First-principles data

1. hydroxylated wurtzite ZnO(0001) surface at a bridging OH coverage of 5.6 nm⁻², band of the symmetric Mo-O stretch of O bonded to Mo and Zn (mixed with the skeletal bend at Zn bonded to four O; one mode per cell) at the reacting site after the step O-H* + MoO2Cl2 → O-MoO2Cl* + HCl, A_cell = 1.1 nm²: PBEsol (remark: not checked against measurements; the slab has an unscreened polarization field; the product may have lower forms; rough, from few k-points) IR intensity per cell summed over both in-plane directions 5.6 km/mol
2. Al(CH2CHCH2)(N(CH3)2)2 adsorbed on Al/Ir-terminated IrAl(110): detailed balance with unit sticking on optB88-vdW//rev-vdW-DF2 (remark: the same calculation in rev-vdW-DF2 missed its lab check on binding energies) base-10 logarithm of the desorption rate constant in s⁻¹ at 200 °C -16.3, base-10 logarithm of the desorption rate constant in s⁻¹ at 300 °C -9.6, base-10 logarithm of the desorption rate constant in s⁻¹ at 400 °C -5.0
3. TaHCl₄* → TaCl₄* + H* on the Al-terminated Al₃Ta(110) surface: optB88-vdW//rev-vdW-DF2 (remark: this method puts whole depositions too far uphill; the program warned about an electronic state) energy of reaction with all species adsorbed separately -0.08 eV
4. InAs (F-43m) with Bi on 1.56% of the As sites (2.8×10²⁰ cm⁻³), periodic array of neutral dopants, at the undoped r2SCAN+rVV10 lattice, no spin-orbit coupling: TASK on r²SCAN geometries (remark: not checked against measurements) root-mean-square matrix element for electron scattering by dopants, multiplied by the cell volume, at wavevector transfer 0.45 Å⁻¹ and 1.25 eV from the band edge 54 eV Å³
5. reaction MoSCl₂(g) + e⁻ → MoCl₂⁺(g) + S(g) + 2e⁻: PBE0-D3(BJ)//ωB97X-D3(BJ) (remark: not checked against measurements) thermochemical threshold at 0 K 13.15 eV
6. a-InGaZnO (In:Ga:Zn = 2:1:1), O atom (bonded to 3 In; 3.87 Å from the defect) at interstitial H (charge -1; as H on metal; nearest metals Ga at 1.6 Å, Zn at 2.4 Å, In at 2.7 Å, In at 3.3 Å and In at 3.3 Å): HSE06 on r²SCAN geometries (remark: such values missed their lab check; a learned potential made the glass; usually not the lowest form at this charge) ¹⁷O quadrupole coupling C_Q (eQV_zz/h) 6.05 MHz
7. wurtzite AlN with B on 4.17% of the cation sites, (0001) film at 0% biaxial strain, one quasi-random Al46B2N48 cell, single domain: r²SCAN+rVV10 (remark: not checked against measurements) piezoelectric tensor element e33 1.47 C m⁻², piezoelectric tensor element e31 -0.57 C m⁻², piezoelectric tensor element e15 -0.27 C m⁻², substrate-clamped piezoelectric coefficient (e31,f) -0.98 C m⁻²
8. amorphous In-Zn oxide (In:Zn = 1:1), H atom (of a hydroxyl; nearest O at 0.990 and 1.66 Å; its O has Zn at 2.02 Å (which has 4 O), In at 2.21 Å (6 O), Zn at 2.27 Å (5 O)) at interstitial H (charge +1; as a hydroxyl; nearest metals Zn at 2.4 Å, In at 2.5 Å, Zn at 2.6 Å, In at 2.6 Å and In at 2.7 Å): HSE06 on r²SCAN geometries (remark: such values missed their lab check, which had only other elements; a learned potential made the glass) ²H NMR quadrupolar coupling parameter C_Q 0.215 MHz, quadrupole asymmetry parameter η 0.08
9. an O vacancy near the interface of amorphous SiO2 on amorphous InGaZnO4 (model 2), 3.2 Å into the amorphous InGaZnO4 from interface 1: TASK (remark: one site in one model; a metastable level in HSE06; the glass itself may hold the carrier; a nearby site is lower; a lower state of another sort isn't counted; a lower structure may be missing; the same calculation in HSE06 missed its lab check) (+2/+1) charge transition level above the a-InGaZnO₄ VBM 1.82 eV
10. α-cristobalite SiO₂ (101) with silanol number α_OH = 4.9 nm⁻² (single silanols), C atom (in a molecule with no bond to the surface; bonded to 2 H, C and Si) of intact adsorbed (3-aminopropyl)triethoxysilane, θ = 0.61 nm⁻²: PBEsol ΔSCF on r²SCAN+rVV10 geometries (remark: its lab check passed, but had no case like this) C 1s core-level binding energy (CLBE, from the surface's pre-adsorption vacuum level, aligned to one measured peak) 289.87 eV
11. layered hexagonal (held flat) AlN with Mg on 16.7% of the cation sites and Ta on 8.33% of the cation sites, stress-free, one quasi-random Al36Mg8Ta4N48 cell: r²SCAN+rVV10 (remark: not checked against measurements) cell length a 3.368 angstrom, unit-cell parameter c 4.186 angstrom
12. SiCl₄ on clean Ag(111), non-dissociative adsorption, θ = 0.87 nm⁻²: r²SCAN+rVV10 (remark: at best metastable, as a reacted form is lower in r2SCAN+rVV10) slab deformation energy 0.00 eV, adsorbate contribution to the deformation energy 0.00 eV, interaction energy of the deformed adsorbate and surface -0.51 eV, non-local dispersion part of the adsorption energy -0.38 eV, change in zero-point energy upon adsorption 0.01 eV, largest harmonic wavenumber of the adsorbed species 615 cm-1
13. low-density a-InGaZnO₄ model with ρ = 4.75 g·cm⁻³, In atom (bonded to 5 O at 2.03 to 2.21 Å), pristine, quenched model 8: r2SCAN (remark: such values missed their lab check, which had only other elements; a learned potential made the glass) ¹¹⁵In NMR quadrupolar coupling parameter C_Q -270 MHz, quadrupole asymmetry parameter η 0.07
14. aqueous wet-etch step in which HF breaks the Ge-H bond of GeH₂(GeH₃)-H (a cluster model for germanium), explicit solvation by 3 extra waters, 1 molar etchant, direct channel, not via an adduct: B3LYP-D4/C-PCM (remark: this method missed its lab check; ωB97M-V's barriers for Ge and SiGe are far above those from measured etch rates) Gibbs free energy increase at 25 °C between the two points that define the ωB97M-V barrier 145.1 kJ/mol
15. gas-phase dissociation HfF4(NCMe) → HfF4 + MeCN, NCMe: acetonitrile: B2GP-PLYP-D3(BJ)//ωB97X-D3(BJ) (remark: not checked against measurements) bond dissociation energy (BDE) at 0 K 0.87 eV
16. aqueous half-reaction [FeCl(H2O)5]²⁺ + e⁻ ⇌ [FeCl(H2O)5]⁺: ωB97M-V/SMD//B3LYP-D4 with 12 explicit outer waters (remark: the method's mean absolute error on like measurements is 0.19 V) E° vs SHE 0.95 V